compound & symmetry & system & method & remark & net μ_spin per cell [μB] & max. atomic spin moment m_s [μB] \\
\hline
CsGdCdSe3 & Cmcm & Bi atom occupying a Cd lattice site, 1 of 6 replaced & mBEEF & - & 41 & 6.818 \\
BaHBr2 & P2/m & neutral Ba vacancy (16-fold site), 32-atom cell & SOGGA & doubtful: the moment doesn't fit the electron count, so bands are partly filled on this k-mesh & 0.883 & 0.068 \\
bixbyite In2O3 & Ia-3 & Ru atom occupying an In lattice site (site 1 of 2), 1 of 16 replaced & r²SCAN+rVV10 & doubtful: the run may have ended in a false, metastable or unconverged electronic or spin state & 1.074 & 0.806 \\
LaScNiS3 & P21/m & P atom occupying a S lattice site (4-fold site), 1 of 12 replaced & GGA-PBEsol & doubtful & 0.439 & 0.102 \\
Sn3GeO8 & Pmmm & N atom occupying an O lattice site (site 4 of 4), 1 of 16 replaced & GGA-PBEsol & - & 1 & 0.560 \\
pyrite-type PbO2 & Pa-3 & Al substituting for Pb, 1 in 16 & AM05 & doubtful: the run may have ended in a false, metastable or unconverged electronic or spin state & 0.001 & 0.000 \\
MnGa2O4 & I-4 & neutral vacant Mn site, 35 atoms per supercell & r²SCAN & - & 18 & 4.184 \\
SrCrF5 & C2/c & neutral native F interstitial, 28 atoms per supercell & r²SCAN & - & 11 & 2.491 \\